Formula & Symmetry & Case & Functional & Remark & Result \\
\hline
polar orthorhombic (Pca21) ZrO$_2$ with Sc on 12.5% of the cation sites and compensating vacancies on 3.12% of the O sites & - & fully relaxed, one Zr$_{28}$Sc$_4$O$_{62}$ special quasirandom structure (SQS), single-domain, x_1 along the long axis and x_3 along P, with P referenced to fluorite & r2SCAN+rVV10 & not checked against measurements; the polar phase is strongly distorted & piezoelectric coefficient d$_{31}$ 12.6 pm/V; piezoelectric coefficient d$_{32}$ -9.2 pm/V; piezoelectric coefficient d$_{15}$ 2.4 pm/V; piezoelectric coefficient d$_{24}$ 17.8 pm/V \\
gaseous NbF3 & - & name: niobium trifluoride & binary-encounter-Bethe (BEB) theory on Hartree-Fock orbitals with an ωB97M-V threshold & not checked against measurements; Hartree-Fock's electronic state may differ from DFT's; a ground state's spin is unsure & total electron-impact ionization cross section at 70 eV 6.36 Å²; total electron-impact ionization cross section at 100 eV 6.77 Å²; total electron-impact ionization cross section at 200 eV 6.17 Å²; total electron-impact ionization cross section at 500 eV 4.06 Å²; total electron-impact ionization cross section at 1000 eV 2.58 Å² \\
gaseous IrF3(NH2) & - & name: amidotrifluoroiridium & binary-encounter-Bethe (BEB) theory on Hartree-Fock orbitals with an ωB97M-V threshold & not checked against measurements; its ionization threshold is unsure; Hartree-Fock's electronic state may differ from DFT's & electron-impact ionisation rate coefficient for Maxwellian electrons at kT = 2 eV 5.9e-17 m³/s; electron-impact ionisation rate coefficient for Maxwellian electrons at kT = 3 eV 6.6e-16 m³/s; electron-impact ionisation rate coefficient for Maxwellian electrons at kT = 5 eV 6e-15 m³/s; electron-impact ionisation rate coefficient for Maxwellian electrons at kT = 10 eV 4.3e-14 m³/s \\
monoclinic hafnia & P2$_1$/c & Ru$_{i}$, charge +1, spin 1/2, about Ci symmetry, nucleus: O with 4 Hf at 2.13 to 2.28 Å, 3.37 Å from the atom with the most spin, mean of 2 alike & r2SCAN on HSE06 geometries & - & e²qQ/h for ¹⁷O -0.68 MHz; local spin population from Voronoi analysis 0.004 electrons \\
bare alpha-Al$_2$O$_3$ (0001) & - & surface O atom (bonded to 2 Al, and to Si of the adsorbate; 0.2 Å above the adsorbate-free surface's top heavy atom) beside reacted SiH3(NiPr2) (split into C6H16NSi (on Al and O) and H (on Al)), adsorption density 0.73 nm⁻² & r2SCAN ΔSCF on r2SCAN+rVV10 geometries & its lab check passed, but had no case like this; other products may be lower & O 1s core-electron binding energy (CEBE) from the adsorbate-free substrate's vacuum level on a scale anchored to one measured line 537.28 eV; O 1s relative binding energy (substrate line set to zero) 1.94 eV; initial-state contribution to the substrate-referenced oxygen 1s binding-energy shift 1.80 eV; final-state contribution to the O 1s core-level shift relative to the substrate peak 0.14 eV \\
a-In-Zn-O (cation ratio In:Zn = 2:1) & - & O atom (neighbours Zn at 1.91 Å (which has 5 O), Zn at 1.94 Å (4 O), In at 2.15 Å (4 O); 2.87 Å from the defect) at an O vacancy (charge +1; the missing O was bonded to 3 In; nearest metals In at 1.5 Å, In at 1.9 Å, In at 3.4 Å, Zn at 3.5 Å and In at 3.5 Å) & LAK on r2SCAN geometries & not checked against measurements; a learned potential made the glass; it may ionize in a larger cell; this form is never the stable one in HSE06 & ¹⁷O isotropic hyperfine coupling constant -45.2 MHz; oxygen-17 principal hyperfine parameter A of smallest magnitude -35.0 MHz; intermediate-magnitude ¹⁷O A-tensor principal component -35.1 MHz; ¹⁷O hyperfine principal value (largest in magnitude) -65.6 MHz \\
InGaZnO4 & P2/m & Sn on Ga's site next to interstitial O, Ga and Zn ordered in rows, charge 0, spin 1/2, about C1 symmetry, nucleus: O with 1 Ga at 1.96 Å and 3 In at 2.14 to 2.32 Å, 2.38 Å from the atom with the most spin & DD-PBE0 on HSE06 geometries & this charge is never the stable one & isotropic hyperfine parameter a for ¹⁷O -30.9 MHz; electron–nuclear dipolar coupling constant T for ¹⁷O (A∥ = A$_{iso}$ + 2T) -15.6 MHz; e²qQ/h for ¹⁷O -1.47 MHz; local spin population from Voronoi analysis 0.089 electrons \\
gaseous Zn(NHMe)⁺ & - & singlet, cation of: (methylamido)zinc & B2GP-PLYP-D3(BJ)//ωB97X-D3(BJ) & a ground state's spin is unsure; the ion is at best metastable & singlet–triplet electronic energy gap (E$_T$ − E$_S$) 0.15 eV \\
a-In–Ga–Zn–O with cation ratio In:Ga:Zn = 4:2:3 & - & Ga atom (neighbours O at 1.86, 1.87 and 1.88 Å; H at 1.56 Å; nearest metal In at 3.07 Å; 1.56 Å from the defect) at an O vacancy holding two H (charge 0; as two H on metals; the missing O was bonded to 2 In and 2 Ga; nearest metals Ga at 1.7 Å, Ga at 2.2 Å, In at 2.4 Å, In at 2.4 Å and Zn at 3.6 Å) & LAK on r2SCAN geometries & such values missed their lab check; a learned potential made the glass; the sign means little, as η is near 1 & ⁷¹Ga quadrupole coupling C_Q (eQV_zz/h) -19.1 MHz; asymmetry parameter of the nuclear quadrupole interaction 0.97 \\
bare Cu(111) & - & reaction [I]* + Ru(EtCp)2 → EtCp* + [I]Ru(EtCp) (Ru(EtCp)2 = bis(ethylcyclopentadienyl)ruthenium) at a full inhibitor layer of iodoethane (bound by EtI → C2H5* + I*; 2.7 per nm²), less one molecule per cell,, 1.48 nm² cell & rev-vdW-DF2//r2SCAN+rVV10 & not checked against measurements & reaction energy including product desorption, relative to the separated reactants 2.58 eV \\
adsorbate-free Mo(110) surface & - & ordered monolayer of the thiol C10H5F17S (R-SH → RS* + ½ H2, R = 1H,1H,2H,2H-perfluorodecyl), Γ = 2.38 molecules nm⁻², 1/cell & r2SCAN+rVV10 on rev-vdW-DF2 geometries & this kind of calculation missed its lab check; such changes were mostly too negative & ΔWF upon coating -0.08 eV \\
an isolated pair of neutral Nb and Os atoms & - & lowest electronic state found, spin-unrestricted & scalar-relativistic r2SCAN & - & net number of unpaired electrons at 1.5 Å 1; net number of unpaired electrons at 1.6 Å 1; net number of unpaired electrons at 1.8 Å 1 \\
amorphous TiO2 with 4.1 OH per nm² & - & tetrakis(dimethylamido)hafnium adsorbed on a full inhibitor layer of ethanol (bound by EtOH + OH* → C2H5O* + H2O; 4.1 per nm²), 1.46 nm² cell & rev-vdW-DF2//r2SCAN+rVV10 & not checked against measurements; one patch of a glass that a learned potential made & molecular ΔE$_{ads}$ (negative for binding) -1.34 eV \\
β-Si$_3$N$_4$(0001) substrate with reactive-site densities of 6.0 NH$_2$/nm² and 6.0 NH/nm² & - & reaction N-H* + HfCp(NMe2)3 → N-Hf(NMe2)3* + CpH (first ligand exchange), 1.50 nm² surface cell & r2SCAN+rVV10 & - & formed Hf-N bond length in the final state (FS) 2.06 Å \\
a-In-Ga-O (cation ratio In:Ga = 1:1) & - & O atom (bonded to 1 In and 2 Ga at 1.84 to 2.08 Å), defect-free, melt-quenched sample 4 & HSE06 on r2SCAN geometries & such values missed their lab check; a learned potential made the glass & oxygen-17 quadrupolar coupling C_Q 5.79 MHz \\
amorphous In-Ga-Zn oxide (In:Ga:Zn = 10:1:1) & - & O atom (bonded to 3 In at 2.05 to 2.15 Å), defect-free, quenched sample 1 & HSE06 on r2SCAN geometries & such values missed their lab check; a learned potential made the glass & oxygen-17 quadrupolar coupling C_Q 3.73 MHz \\